Calculated properties

With HSE, we obtain for the O interstitial at SiO2/polar Al0.25Ga0.75N interfaces (5.7 Å into the amorphous SiO2 from interface 2, the N face, (000-1), of Al0.25Ga0.75N against SiO2, bonded to 1 O + 1 Si at charge +1, bonded to 1 Ga + 1 Si at charge -2) (remark: one site in one model; shallow levels aren't counted; includes a wider rearrangement of the stack; the defect moves or rebonds away from this site; its depth differs with its charge) a stable charge with the Fermi level at the VBM of Al0.25Ga0.75N of 1 e and a stable charge with the Fermi level at the CBM of Al0.25Ga0.75N of -2 e. With r²SCAN, we obtain for an N dangling bond (backed by two Si) near the interface of Si3N4 on the polar faces of Al0.25Ga0.75N (1.8 Å into the amorphous Si3N4 from interface 2, the N face, (000-1), of Al0.25Ga0.75N against Si3N4) (remark: one site in one model; shallow levels aren't counted) a stable charge with the Fermi level at the VBM of Al0.25Ga0.75N of 0.00 e and a stable charge with the Fermi level at the CBM of Al0.25Ga0.75N of -1 e.